{"formula": "amorphous In-Ga-Zn oxide (In:Ga:Zn = 3:1:2)", "case": "metal with a share of the trapped electrons at an O vacancy holding one H (charge -1; with two electrons trapped on metals)", "xc": "r2SCAN ΔSCF", "remark": "not checked against measurements; a learned potential made the glass; most sites may ionize in a larger cell; some sites aren't minima in HSE06; some sites include a lasting rearrangement of the glass; most sites are probably less stable than at charge +1", "1-standard-deviation spread of the In 3d XPS chemical shift over the 28 sites at which that atom is indium [eV]": 0.30}
{"formula": "amorphous InGaZnO4 quenched at 270 K/ps", "case": "metal atom (of those within 4 Å) whose 1s level changes most at an O vacancy (charge +2)", "xc": "HSE06 ΔSCF on r2SCAN geometries", "remark": "not checked against measurements; a learned potential made the glass; some sites aren't minima in HSE06; some sites include a lasting rearrangement of the glass", "1-standard-deviation spread of the In 3d XPS chemical shift over the 14 sites at which that atom is indium [eV]": 0.29}
{"formula": "amorphous In-Ga-Zn oxide (In:Ga:Zn = 2:3:1)", "case": "nearest metal to an H on metal at interstitial H (charge -1)", "xc": "HSE06 ΔSCF on r2SCAN geometries", "remark": "not checked against measurements; a learned potential made the glass; some sites aren't minima in HSE06; some sites include a lasting rearrangement of the glass; most sites probably have a lower form", "1-standard-deviation spread of the In 3d XPS chemical shift over the 11 sites at which that atom is indium [eV]": 0.35}
{"formula": "a-InGaZnO (In:Ga:Zn = 2:2:1)", "case": "metal with a share of the trapped electrons at interstitial H (charge -1; with two electrons trapped on metals)", "xc": "LAK ΔSCF on r2SCAN geometries", "remark": "not checked against measurements; a learned potential made the glass; some sites may ionize in a larger cell; some sites aren't minima in HSE06; some sites include a lasting rearrangement of the glass; most sites are probably less stable than at charge +1", "1-standard-deviation spread of the In 3d XPS chemical shift over the 40 sites at which that atom is indium [eV]": 0.24}